monoclinic HfO2 [No. 14], nearest-neighbor Mg_Hf–Cu_i pair, charge +2, spin 1/2, about C1 symmetry, nucleus: Hf with 7 O at 2.03 to 2.26 Å, 2.12 Å from the atom with the most spin by PBEsol on HSE06 geometries => spin-up minus spin-down electron count in the atom's Voronoi cell -0.010 electrons
4H-SiC, point defect Pt_Si, 4H polytype, charge +1, spin 1/2, on the hexagonal site of Si, about Cs symmetry, nucleus: Si with 4 C at 1.87 to 1.88 Å, 3.14 Å from the atom with the most spin, mean of 2 alike by HSE06 hybrid DFT => spin-up minus spin-down electron count in the atom's Voronoi cell 0.021 electrons, s-projected spin magnetization within the atom's PAW sphere 0.002 electrons, site-projected net spin of p character (PAW sphere) 0.002 electrons, Nd↑ − Nd↓ in the atom's PAW sphere 0.006 electrons
diamond cubic Si [Fd-3m], Se on Si's site next to Zn on Si's site, charge +1, spin 1/2, about Cs symmetry, nucleus: Zn with 3 Si at 2.33 to 2.40 Å and 1 Se at 2.62 Å, part of the defect, 2.4 Å from the atom with the most spin by DD-PBE0 on HSE06 geometries (remark: probably depends on the cell's size) => spin-up minus spin-down electron count in the atom's Voronoi cell 0.094 electrons
monoclinic ZrO2, point defect S_O, charge -1, spin 1/2, on the O site with 3 Zr at a mean 2.09 Å, about C1 symmetry, nucleus: Zr with 7 O at 2.03 to 2.32 Å, 4.0 Å from the atom with the most spin by r²SCAN on HSE06 geometries => spin-up minus spin-down electron count in the atom's Voronoi cell 0.032 electrons
rutile SnO2, point defect Ca_Sn, charge -1, spin 1/2, about Cs symmetry, nucleus: Sn with 6 O at 1.96 to 2.14 Å, 2.14 Å from the atom with the most spin by HSE06 hybrid DFT => spin-up minus spin-down electron count in the atom's Voronoi cell -0.006 electrons, s-projected spin magnetization within the atom's PAW sphere -0.003 electrons, site-projected net spin of p character (PAW sphere) -0.007 electrons, Nd↑ − Nd↓ in the atom's PAW sphere -0.003 electrons, Nf↑ − Nf↓ in the atom's PAW sphere 0.001 electrons
zircon-type ZrSiO4, nearest-neighbor La_Zr–Y_Zr pair, charge 0, spin 1, about C1 symmetry, nucleus: La with 8 O at 2.30 to 2.48 Å, part of the defect, 4.85 Å from the atom with the most spin by PBEsol on HSE06 geometries (remark: the defect's images may have set the spin's place) => spin-up minus spin-down electron count in the atom's Voronoi cell 0.023 electrons
alpha-quartz SiO2 [No. 154], nearest-neighbor Mg_Si–Li_i pair, charge +1, spin 1, about C2 symmetry, nucleus: Si with 4 O at 1.60 to 1.63 Å, 3.69 Å from the atom with the most spin, mean of 2 alike by HSE06 hybrid DFT (remark: the ground state is unsure) => spin-up minus spin-down electron count in the atom's Voronoi cell 0.000 electrons, Nd↑ − Nd↓ in the atom's PAW sphere 0.001 electrons
HfZrO4 [No. 7], nearest-neighbor Mg_Hf–W_Hf pair, polar orthorhombic phase, Hf and Zr in alternate (001) planes, charge -1, spin 1/2, about C1 symmetry, nucleus: Zr with 7 O at 2.02 to 2.26 Å, 3.44 Å from the atom with the most spin by PBEsol on HSE06 geometries => spin-up minus spin-down electron count in the atom's Voronoi cell 0.007 electrons
diamond-cubic Ge, point defect Cr_Ge, at the measured lattice, charge -1, spin 3/2, about C3v symmetry, nucleus: Ge with 4 Ge at 2.43 to 2.45 Å, 6.12 Å from the atom with the most spin, mean of 3 alike by DD-PBE0 on HSE06 geometries (remark: may be spin-contaminated; sensitive to the k-mesh) => spin-up minus spin-down electron count in the atom's Voronoi cell 0.005 electrons
wurtzite GaN [P63mc], Li on Ga's site next to Sn on Ga's site, charge 0, spin 1/2, about C1 symmetry, nucleus: Sn with 4 N at 2.00 to 2.08 Å, part of the defect, 4.67 Å from the atom with the most spin by r²SCAN on HSE06 geometries => spin-up minus spin-down electron count in the atom's Voronoi cell 0.000 electrons
zinc-blende SiGe [No. 216], nearest-neighbor B_Ge–F_i pair, an ordered alloy, charge -1, spin 1/2, about Cs symmetry, nucleus: F with 1 Si at 1.65 Å, part of the defect, 2.24 Å from the atom with the most spin by PBEsol on HSE06 geometries (remark: this charge is never the stable one; probably depends on the cell's size) => spin-up minus spin-down electron count in the atom's Voronoi cell 0.028 electrons
zinc-blende GaP [F-43m], Mn on Ga's site, charge 0, spin 2, about C3v symmetry, nucleus: P with 4 Ga at 2.36 Å, 5.98 Å from the atom with the most spin, mean of 3 alike by HSE06 hybrid DFT => spin-up minus spin-down electron count in the atom's Voronoi cell -0.026 electrons, site-projected net spin of p character (PAW sphere) -0.018 electrons
wurtzite AlN [P63mc], Si on Al's site next to a vacancy of Al, charge +1, spin 3/2, about C1 symmetry, nucleus: Al with 4 N at 1.87 to 1.89 Å, 1.87 Å from the atom with the most spin by PBEsol on HSE06 geometries (remark: the ground state is unsure) => spin-up minus spin-down electron count in the atom's Voronoi cell 0.003 electrons
A-type La2O3, nearest-neighbor Ge_La–N_O pair, charge +1, spin 1/2, on the O site with 4 La at a mean 2.39 Å, about C1 symmetry, nucleus: La with 6 O at 2.35 to 2.75 Å and 1 N at 2.61 Å, 2.61 Å from the atom with the most spin by HSE06 hybrid DFT (remark: this charge is never the stable one) => spin-up minus spin-down electron count in the atom's Voronoi cell 0.002 electrons, site-projected net spin of p character (PAW sphere) 0.002 electrons, Nd↑ − Nd↓ in the atom's PAW sphere -0.001 electrons, Nf↑ − Nf↓ in the atom's PAW sphere 0.001 electrons
beta-Si3N4 [P63/m], Al on Si's site next to Hf on Si's site, charge 0, spin 1/2, about Cs symmetry, nucleus: Si with 4 N at 1.71 to 1.72 Å, 1.72 Å from the atom with the most spin by DD-PBE0 on HSE06 geometries => spin-up minus spin-down electron count in the atom's Voronoi cell 0.005 electrons
zinc-blende GaAs [No. 216], point defect Sn_As, charge 0, spin 1/2, about C1 symmetry, nucleus: As with 4 Ga at 2.45 to 2.47 Å, 3.99 Å from the atom with the most spin by DD-PBE0 on HSE06 geometries (remark: probably depends on the cell's size; sensitive to the k-mesh) => spin-up minus spin-down electron count in the atom's Voronoi cell 0.041 electrons